We ran N12-SX on Nb2Re2S5Te3 [P3m1] and found that its DOS within ~0.4 eV of EF is 0.528 states/eV per atom. We ran HSE06 on Ca2SiTe4 [Imma, no. 74] (Imma-ordered, unlike-pair fraction 62%) and found that its DOS within ~0.4 eV of EF is 0.220 states/eV per atom. When the zirconium niobium chromium nitride Zr2Nb3CrN6 [P3m1, no. 156] is calculated with PBEsol, the DOS within ~0.4 eV of EF is 0.413 states/eV per atom, the spin polarisation near the Fermi level is -4.63 % and the highest spin moment of any atom is 1.895 Bohr magnetons. We ran PBEsol on the hafnium tantalum vanadium oxide HfTa2VO8 [C222, no. 21] and found that its DOS within ~0.4 eV of EF is 0.364 states/eV per atom, its spin polarisation near the Fermi level is 82.85 % and its highest spin moment of any atom is 2.181 Bohr magnetons. We ran BEEF-vdW on the niobium tin telluride Nb2Sn3Te10 [P-3m1, no. 164] and found that its DOS within ~0.4 eV of EF is 0.656 states/eV per atom. When the magnesium copper oxide Mg7CuO8 [R-3m, no. 166] (pressurized to 5 GPa) is calculated with r²SCAN, the DOS within ~0.4 eV of EF is 0.161 states/eV per atom, the spin polarisation near the Fermi level is -99.98 % and the highest spin moment of any atom is 0.648 Bohr magnetons. We ran LDA on Co3GeTe4 [I-42m, no. 121] (ISPIN = 1) and found that its DOS within ~0.4 eV of EF is 1.124 states/eV per atom. We ran HISS on the chromium boride Cr5B3 [I4/mcm, no. 140] (+1.5% (001) biaxial strain) and found that its DOS within ~0.4 eV of EF is 0.432 states/eV per atom, its strain energy per atom is 8.326 meV/atom and its ⟨σ∥⟩ (tension positive) is 10.07 GPa. We ran MS-B86bl on the vanadium hafnium sulfide VHfS4 [I-4, no. 82] (ISPIN = 1) and found that its DOS within ~0.4 eV of EF is 0.823 states/eV per atom. We ran SOGGA on the silver sulfide Ag4S3 [I4_1/amd, no. 141] and found that its DOS within ~0.4 eV of EF is 0.391 states/eV per atom. When Hf4NbSe5Te5 [P3m1] is calculated with HSE06, the DOS within ~0.4 eV of EF is 0.183 states/eV per atom. When Hf4CN [I4_1md, no. 109] is calculated with optB86b-vdW, the DOS within ~0.4 eV of EF is 0.495 states/eV per atom. We ran r²SCAN on Co2Ni3Pt5Cu6 intermetallic [P1, no. 1] (P1-ordered, unlike-pair fraction 62%) and found that its DOS within ~0.4 eV of EF is 0.710 states/eV per atom, its spin polarisation near the Fermi level is -46.23 %, its highest spin moment of any atom is 2.102 Bohr magnetons and its relative energy taking the P1 atomic ordering with 59% unlike-species pairs as zero is 4.092 meV/atom. When the titanium niobium vanadium oxide Ti2NbVO8 [P2/m, no. 10] is calculated with AM05, the DOS within ~0.4 eV of EF is 0.319 states/eV per atom, the spin polarisation near the Fermi level is 81.41 % and the highest spin moment of any atom is 1.589 Bohr magnetons. We ran HSE06 on Sn3Si3C4Ge2 [P3m1, no. 156] (pressurized to 1 GPa) and found that its DOS within ~0.4 eV of EF is 0.111 states/eV per atom. When the cobalt silicide Co11Si5 [Pm-3m, no. 221] is calculated with r²SCAN, the DOS within ~0.4 eV of EF is 0.542 states/eV per atom, the spin polarisation near the Fermi level is -34.59 %, the Hill shear modulus is 95.11 GPa, the Hill-averaged Young's modulus is 248.9 GPa, the c11 is 282.6 GPa and the c12 is 183.8 GPa. We ran SOGGA on TiV2NbO8 [C222] and found that its DOS within ~0.4 eV of EF is 0.512 states/eV per atom, its spin polarisation near the Fermi level is 87.85 % and its highest spin moment of any atom is 1.315 Bohr magnetons. When the titanium cobalt silicide TiCo6Si5 [Cmmm, no. 65] is calculated with HSE06, the DOS within ~0.4 eV of EF is 0.160 states/eV per atom, the spin polarisation near the Fermi level is 97.77 % and the highest spin moment of any atom is 1.232 Bohr magnetons. We ran r²SCAN on the tantalum hafnium chromium nitride Ta2Hf3CrN6 [C2/m, no. 12] (at the lattice parameters of Ta2W3CrN6) and found that its DOS within ~0.4 eV of EF is 0.323 states/eV per atom. When HfNb6C2N5 [Imm2, no. 44] (pressurized to 4 GPa) is calculated with PBEsol, the DOS within ~0.4 eV of EF is 0.410 states/eV per atom. We ran r²SCAN on Hf3Cr2In3 intermetallic [Immm, no. 71] (AFM, alternating (010) planes) and found that its DOS within ~0.4 eV of EF is 0.578 states/eV per atom and its highest spin moment of any atom is 3.447 Bohr magnetons. When InGaAl10N10As2 [P1, no. 1] is calculated with PBEsol, the DOS within ~0.4 eV of EF is 0.059 states/eV per atom. When CoNi3Au2Sn8 intermetallic [Pm, no. 6] (at the lattice parameters of CoPd3Au2Sn8) is calculated with HSE06, the DOS within ~0.4 eV of EF is 0.325 states/eV per atom. When the potassium iron oxide KFeO3 [Pm-3m, no. 221] (all spins aligned parallel) is calculated with mBEEF, the DOS within ~0.4 eV of EF is 0.388 states/eV per atom, the spin polarisation near the Fermi level is -57.28 % and the highest spin moment of any atom is 2.946 Bohr magnetons.